Computed values

At the GGA-PBEsol level, the magnesium aluminum vanadium oxide Mg$_{2}$AlVO$_{6}$ (space group #146) shows a static permittivity of 17.